DFT results

ZnGa2S2TeSe (P1) / r2SCAN meta-GGA / polycrystalline shear wave velocity 2.421 km/s / ΘD (elastic) 276.7 K